First-principles data

formula; space group; system; method; lattice thermal conductivity along the most conductive direction at 300 K (BTE, r2SCAN) [W m⁻¹ K⁻¹]; κ_L (avg., isotopically pure, 300 K, r2SCAN-BTE) [W m⁻¹ K⁻¹]; four-phonon contribution to the total scattering rate of heat-carrying phonons at 300 K (BTE, r2SCAN) [%]; MFP below which phonons contribute 50% of κ_lat at 300 K (r²SCAN, BTE) [nm]; lattice thermal conductivity along the a axis at 300 K from the Boltzmann transport equation with r2SCAN [W m⁻¹ K⁻¹]; lattice thermal cond. κ_latt ∥ b (T = 300 K, r2SCAN, Boltzmann eq.) [W m⁻¹ K⁻¹]
Cd4Te2SeS; I-4; temperature: 300; r2SCAN+rVV10; 3.70; 3.71; 27.5; 166.9; 3.68; 3.68